DFT results

GGA-PBEsol gives rhombohedral CuAgBa₂ (112̄0) (R3m) (6.9 Å film) a work function of 2.70 eV.
GGA-PBEsol predicts that trigonal Al₃Ru₆NbTi₂ (101̄0) (P3̄m1) (11.1 Å film) has a work function of 4.28 eV.
HSE predicts that the (11-20) surface of Ti2GaN (R3m) (4.4 Å film) has a work function of 3.54 eV.
r2SCAN+SOC gives tetragonal WGe₂ (1 0 1) (I4/mmm) (6.1 Å film) a work function of 4.90 eV.
r²SCAN predicts that a (101) film of ScAgAs2 (about 11 Å thick (on the ordered crystal's own axes)) has a work function of 3.47 eV.
GGA-PBEsol gives tetragonal In₃NSb₂ (1 0 0) (I4̄m2) (6.3 Å film) a work function of 4.43 eV.
LDA+SOC predicts that a 2D slab of monoclinic MoNbSe₂Te₂ (Cm) (1 layer) (remark: doubtful) has a work function of 5.21 eV.
HSE predicts that tetragonal Al₄GaFe₅ (1 1 0) (P4/mmm) (6.0 Å film) (remark: doubtful) has a work function of 4.66 eV.
MS-PBEl predicts that a film, in (100) orientation, of Nb₂Se (about 14 Å thick, with Ta for the outermost Nb) has a work function of 3.84 eV.
HSE gives monoclinic Ni₆CoHf₂ (0 0 1) (C2/m) (17.8 Å film) (remark: doubtful) a work function of 4.67 eV.
r2SCAN+SOC predicts that the (100) surface of TiIn3 (I4/mmm) (8.3 Å film) has a work function of 4.32 eV.
r2SCAN+rVV10+SOC gives a sheet of Ni5AsTe2 a work function of 4.27 eV.
r²SCAN predicts that the (111) surface of Mn3Ir (Pm-3m) (6.2 Å film) (remark: doubtful) has a work function of 4.14 eV.
HSE03 gives orthorhombic Cu₂Ag₃Au₂ (1 0 0) (Cmmm) (10.2 Å film) a work function of 4.33 eV.
GGA-PBEsol gives tetragonal AlIn₂ScN₄ (1 0 0) (I4̄) (7.2 Å film) a work function of 5.36 eV.
r²SCAN gives orthorhombic Zn₂Ir₃Y₃Mg (0 1 0) (Amm2) (18.3 Å film) a work function of 2.89 eV.